Computed values

compound, case, theory, remark, nearest Mo neighbor distance of the Sb solute [Å], nearest N neighbor distance of the Sb solute [Å], nearest Si neighbor distance of the Sb solute [Å], atoms-in-molecules (AIM) charge of the Sb solute atom [e], V_Vor(Sb solute) [Å³]
"Sb at the Mo/β-Si₃N₄ coincidence phase boundary, (110) plane of Mo against (0001) plane of β-Si₃N₄", "energetically preferred site, 1.05 nm² of interface per solute atom, 15:2 surface cells matched at 19.5°, mismatch strain of 3.6% and 1.5% taken up by Si₃N₄", r2SCAN, "an idealized interface, with no sites tried inside the Si3N4", 2.70, 3.04, 3.36, -0.30, 18.5